- two-atom system of uncharged Al and Pd in free space, CM-frame energies, classical scattering off the repulsive wall of the lowest electronic state found: scalar-relativistic CCSD(T) (remark: not checked against measurements) momentum transfer cross-section σ_mt at a collision energy of 100 eV 3.59 Å², momentum transfer cross-section σ_mt at a collision energy of 300 eV 2.21 Å², momentum transfer cross-section σ_mt at a collision energy of 1000 eV 1.10 Å², momentum transfer cross-section σ_mt at a collision energy of 3000 eV 0.529 Å²
- an isolated pair of neutral F and Sn atoms, lowest electronic state found, classical scattering by the repulsive part of the potential, by centre-of-mass energy: scalar-relativistic LDA (remark: not checked against measurements) momentum transfer cross-section σ_mt at a collision energy of 100 eV 3.18 Å², momentum transfer cross-section σ_mt at a collision energy of 300 eV 1.90 Å², momentum transfer cross-section σ_mt at a collision energy of 1000 eV 0.941 Å², momentum transfer cross-section σ_mt at a collision energy of 3000 eV 0.437 Å²
- two-atom system of uncharged Ne and As in free space, CM-frame energies, classical scattering off the repulsive wall of the lowest electronic state found: scalar-relativistic ωB97M-V (remark: not checked against measurements) momentum transfer cross-section σ_mt at a collision energy of 100 eV 2.74 Å², momentum transfer cross-section σ_mt at a collision energy of 300 eV 1.65 Å², momentum transfer cross-section σ_mt at a collision energy of 1000 eV 0.788 Å², momentum transfer cross-section σ_mt at a collision energy of 3000 eV 0.357 Å²
- two-atom system of uncharged Br and Kr in free space, CM-frame energies, classical scattering off the repulsive wall of the lowest electronic state found: scalar-relativistic MP2 (remark: not checked against measurements) momentum transfer cross-section σ_mt at a collision energy of 100 eV 4.73 Å², momentum transfer cross-section σ_mt at a collision energy of 300 eV 2.83 Å², momentum transfer cross-section σ_mt at a collision energy of 1000 eV 1.48 Å²
- two-atom system of uncharged Si and V in free space, CM-frame energies, classical scattering off the repulsive wall of the lowest electronic state found: scalar-relativistic MP2 (remark: not checked against measurements) momentum transfer cross-section σ_mt at a collision energy of 100 eV 3.06 Å², momentum transfer cross-section σ_mt at a collision energy of 300 eV 1.81 Å², momentum transfer cross-section σ_mt at a collision energy of 1000 eV 0.816 Å², momentum transfer cross-section σ_mt at a collision energy of 3000 eV 0.365 Å²
- an isolated pair of neutral Zn and As atoms, lowest electronic state found, classical scattering by the repulsive part of the potential, by centre-of-mass energy: scalar-relativistic ωB97M-V (remark: not checked against measurements) momentum transfer cross-section σ_mt at a collision energy of 100 eV 3.67 Å², momentum transfer cross-section σ_mt at a collision energy of 300 eV 2.34 Å², momentum transfer cross-section σ_mt at a collision energy of 1000 eV 1.30 Å², momentum transfer cross-section σ_mt at a collision energy of 3000 eV 0.662 Å²
- two-atom system of uncharged Zn and Hf in free space, CM-frame energies, classical scattering off the repulsive wall of the lowest electronic state found: scalar-relativistic CCSD(T) (remark: not checked against measurements; less sure, as one determinant describes the pair poorly) momentum transfer cross-section σ_mt at a collision energy of 100 eV 4.33 Å²
- two-atom system of uncharged Na and Cd in free space, CM-frame energies, classical scattering off the repulsive wall of the lowest electronic state found: scalar-relativistic PBE0 (remark: not checked against measurements) momentum transfer cross-section σ_mt at a collision energy of 100 eV 3.59 Å², momentum transfer cross-section σ_mt at a collision energy of 300 eV 2.11 Å², momentum transfer cross-section σ_mt at a collision energy of 1000 eV 1.03 Å², momentum transfer cross-section σ_mt at a collision energy of 3000 eV 0.489 Å²
- two-atom system of uncharged H and Ru in free space, CM-frame energies, classical scattering off the repulsive wall of the lowest electronic state found: scalar-relativistic PBE0 (remark: not checked against measurements) momentum transfer cross-section σ_mt at a collision energy of 100 eV 1.05 Å², momentum transfer cross-section σ_mt at a collision energy of 300 eV 0.512 Å², momentum transfer cross-section σ_mt at a collision energy of 1000 eV 0.179 Å², momentum transfer cross-section σ_mt at a collision energy of 3000 eV 0.0566 Å²
- two-atom system of uncharged O and Cr in free space, CM-frame energies, classical scattering off the repulsive wall of the lowest electronic state found: scalar-relativistic r²SCAN (remark: not checked against measurements) momentum transfer cross-section σ_mt at a collision energy of 100 eV 1.96 Å², momentum transfer cross-section σ_mt at a collision energy of 300 eV 1.17 Å², momentum transfer cross-section σ_mt at a collision energy of 1000 eV 0.579 Å², momentum transfer cross-section σ_mt at a collision energy of 3000 eV 0.242 Å²
- two-atom system of uncharged Mo and Bi in free space, CM-frame energies, classical scattering off the repulsive wall of the lowest electronic state found: scalar-relativistic LDA (remark: not checked against measurements) momentum transfer cross-section σ_mt at a collision energy of 100 eV 5.80 Å², momentum transfer cross-section σ_mt at a collision energy of 300 eV 3.71 Å², momentum transfer cross-section σ_mt at a collision energy of 1000 eV 2.11 Å², momentum transfer cross-section σ_mt at a collision energy of 3000 eV 1.18 Å²
- two-atom system of uncharged Ne and Rh in free space, CM-frame energies, classical scattering off the repulsive wall of the lowest electronic state found: scalar-relativistic CCSD(T) (remark: not checked against measurements; less sure, as one determinant describes the pair poorly) momentum transfer cross-section σ_mt at a collision energy of 100 eV 3.15 Å², momentum transfer cross-section σ_mt at a collision energy of 300 eV 1.84 Å², momentum transfer cross-section σ_mt at a collision energy of 1000 eV 0.925 Å², momentum transfer cross-section σ_mt at a collision energy of 3000 eV 0.436 Å²